formula; symmetry; case; functional; remark; result
wurtzite AlN; P63mc; Be on Al's site next to a vacancy of Al, net spin 2 μB at charge +2 and 1 μB at charge +1; DFT-HSE06; the same atoms are lower as another defect; "mass-weighted atomic displacement between the relaxed +2 and +1 charge states 1.15 amu^½ Å; largest atom displacement on changing charge state, +2/+1 0.12 angstrom"
amorphous indium gallium zinc oxide with an atomic ratio of In:Ga:Zn = 4:1:1; -; "In atom (bonded to 5 O; to 4 O without the defect; 3.37 Å from the defect) at interstitial H (charge -1; as a hydroxyl; nearest metals In at 2.4 Å, Zn at 2.5 Å, In at 2.5 Å, In at 2.8 Å and In at 2.9 Å)"; DFT-r2SCAN; "not checked against measurements; a learned potential made the glass; metals trap two of the electrons, and in HSE06 such forms are almost never as stable as charge +1; includes a lasting rearrangement of the glass; without the cell's charged background, about 0.2 eV higher per unit of positive charge; with the core hole its sign may differ"; "initial-state chemical shift of the In 1s binding energy from its mean in the defect-free film 0.18 eV; defect-induced initial-state shift in the In 1s binding energy of the same atom -0.27 eV"
Hf₂Pd₂In; P4/mbm; r2SCAN structure; DFT-HSE06; -; "ρλ along the a axis at constant λ 34.9 ×10⁻¹⁶ Ω m²; ρ₀λ product along c (constant mean free path approximation) 8.09 ×10⁻¹⁶ Ω m²; ρλ product (constant mean free path, from the direction-averaged conductivity) 16.6 ×10⁻¹⁶ Ω m²"
the reaction Rh(CH3CH(CH2)CH3)(PF3)2* → Rh(PF3)2* + CH3CH(CH2)CH3* on Al/Rh-terminated RhAl(110); -; -; harmonic transition-state theory on optB88-vdW//rev-vdW-DF2; the same calculation in rev-vdW-DF2 missed its lab check on barriers; "log₁₀ of the forward rate constant k_f (s⁻¹) at 200 °C 7.6; log₁₀ of the forward rate constant k_f (s⁻¹) at 300 °C 8.5; log₁₀ of the forward rate constant k_f (s⁻¹) at 400 °C 9.2; log10 of the backward rate constant in site⁻¹ s⁻¹ at 300 °C and unit coverages 4.3"
loss of one H atom from adsorbed CH₃CH₂CH₃ to the Ru(10-11) surface, leaving CH₃CH₂CH₂* and H*; -; -; rev-vdW-DF2; this method missed its lab check; "activation barrier relative to the adsorbed reactant 0.52 eV; apparent activation barrier, referenced to the gas-phase reactant 0.06 eV"
a free-standing (110) film of 8 cation layers cut from polar orthorhombic (Pca21) ZrO2; -; polar axis c, with 3 × (O replaced by NH) on each face per 37 Å² cell; LDA on r²SCAN+rVV10 geometries; "not checked against measurements; sensitive to the arrangement of H"; absolute difference in E_vac between the top and bottom surfaces 0.38 eV
amorphous phase of Zn₂SiO₄; -; reaction Si-O + HF → Si-F + H-O of one molecule with one Si-O bond, at one 1.65 Å bond picked for a low product, with the attacked Si bonded to 4 O, and the leaving O to 1 Si and 2 Zn at angles of 119° and 123° to the bond; r²SCAN on r²SCAN+rVV10 geometries; "the same calculation in r2SCAN+rVV10 missed its lab check on reaction energies; a learned potential made the glass; other bonds change too; the search is unsure in glasses with a metal; the molecule splits at another bond first"; ΔE_rxn (vs. free molecule + empty glass, negative = favourable) -0.95 eV
gas-phase reaction InCl2(OEt) → InCl2(OH) + C2H4; -; -; PBE0-D3(BJ); -; "magnitude of the imaginary frequency at the transition state 1421 1/cm; d_TS(C-H), breaking bond 1.567 angstrom; d_TS(O-C), breaking bond 1.667 angstrom; TS O-H bond distance (bond being made) 1.131 angstrom"